{"formula": "an isolated pair of neutral Ni and Rh atoms", "case": "lowest electronic state found, head-on collision, by centre-of-mass energy", "xc": "scalar-relativistic CCSD(T)", "remark": "not checked against measurements; less sure, as one determinant describes the pair poorly", "apsis of the collision at 1 eV [Å]": 1.690, "apsis of the collision at 3 eV [Å]": 1.615}
{"formula": "single gas-phase pair of neutral Cl and As atoms", "case": "lowest electronic state found, head-on collision, by centre-of-mass energy", "xc": "scalar-relativistic ωB97M-V", "remark": "not checked against measurements", "apsis of the collision at 1000 eV [Å]": 0.517, "apsis of the collision at 3000 eV [Å]": 0.3423}